With r2SCAN+rVV10, we obtain for a surface O atom (bonded to 2 La, and to C of the adsorbate; 1.6 Å above the adsorbate-free surface's top heavy atom) beside reacted hexafluorobutadiene (split into 3 × F (on La) and C4F3 (on La and O)) on clean hexagonal La2O3(0001) (adsorption density 0.83 nm⁻²) (remark: other products may be lower) a smallest bonded O–La distance of 2.69 Å, a largest bond length d(O–La) of 3.07 Å and an O(surface)-C(adsorbate) bond distance of 1.21 Å.